{"formula": "Cr3MoRu2", "sg": "R-3m, rhombohedral", "xc": "r2SCAN", "D(E) averaged from about 0.4 eV below to about 0.4 eV above EF [states/eV per atom]": 0.763, "maximum zone-centre phonon frequency ω_max of the modelled cell [cm-1]": 415.1, "Cr2Ru–Mo2Ru mixing energy (Fd-3m endmembers as reference) [meV/atom]": 24.88}
{"formula": "MgZnO2", "sg": "R3m", "case": "-3% uniaxial strain along [11-20]", "xc": "PBEsol", "atomic volume [Å³ per atom]": 11.7}